Simulation summary

otherwise H-covered Si(001)-2×1, reaction PH2C(CH3)3(g) → PHC(CH3)3* + H* (dissociative adsorption) at the two atoms of one dimer (bare Si and bare Si), 2.36 nm² cell | transition-state theory on rev-vdW-DF2//r2SCAN+rVV10 (remark: r2SCAN+rVV10 missed its lab check on barriers) | log10 of the rate coefficient in s⁻¹ for crossing the barrier out of the adsorbed state at 400 °C: 9.3 | log10 of the rate coefficient in s⁻¹ for crossing the barrier out of the adsorbed state at 600 °C: 10.1 | log10 of the rate coefficient in s⁻¹ for crossing the barrier out of the adsorbed state at 800 °C: 10.7 | log10 of the rate coefficient in s⁻¹ for crossing the barrier out of the adsorbed state at 1000 °C: 11.1